| Formula | Symmetry | Case | Method | Result |
|---|---|---|---|---|
| La2Ge2VN5 | Amm2 | - | r2SCAN | net magnetization 0.00 μB/atom |
| orthorhombic B2C5LiN | No. 44 | - | derived from diffusion Monte Carlo on cohesion (with LDA's fixed nodes) and from the RPA on formation and cohesion (on r2SCAN's orbitals) | amount by which the random phase approximation underestimates the cohesive energy 0.43 eV atom⁻¹ |
| tetragonal La3O12V4 | No. 131 | double counting: following, bands: r2scan, kelvin: 600 | r2SCAN+DMFT at 600 K | magnetic-ion share of the DMFT DOS at the gap edge where that share is smaller (0 if gapless or if a wide band sets the gap) 0.00 % |
| (401) orthorhombic Be4N4Si surface | No. 51 | - | r2SCAN | γ_surf 2.56 J/m2 |